monoclinic HfO2 with a fluorinated (001) face carrying bridging fluorine at an areal density of 7.6 nm⁻², surface Hf atom (bonded to 4 O and 2 F, and to F of the adsorbate; 1.0 Å below the adsorbate-free surface's top heavy atom) beside intact adsorbed MoF6, surface concentration Γ = 0.95 nm⁻²
functional: PBEsol ΔSCF on r2SCAN+rVV10 geometries
remark: its lab check passed, but had no case like this; one of several forms of this termination; the surface is metastable, as it has a lower form; partly dissociated, with a bond stretched by over 18%; its calibration, in a metal, may not carry over; at best metastable, as a reacted form is lower; less sure for a transition metal in a compound
BE(Hf 4f7/2) relative to E_vac of the surface prior to adsorption (single-line experimental calibration): 23.01 eV